DFT results

1. OH-terminated amorphous SiO2 (4.1 OH nm⁻²), reaction O-H* + Ru(acac)2(CO)2 → O-Ru(acac)(CO)2* + Hacac (Ru(acac)2(CO)2 = bis(acetylacetonato)dicarbonylruthenium) at a full inhibitor layer of bis(dimethylamino)dimethylsilane (bound by SiMe2(NMe2)2 + H* → SiC4H12N* + C2H7N; 2.1 per nm²), less one molecule per cell,, 1.45 nm² cell, gas at 10 Pa: transition-state theory on ωB97M-V//r2SCAN+rVV10 (remark: not checked against measurements; one patch of a glass that a learned potential made; the reference layer relaxed to a lower form; the slab has a lower form; with estimated vibrations) log10 of the net rate per site in s⁻¹ at 150 °C, ignoring competing reactions -10.1, log10 of the net rate per site in s⁻¹ at 250 °C, ignoring competing reactions -8.6, log10 of the net rate per site in s⁻¹ at 350 °C, ignoring competing reactions -7.7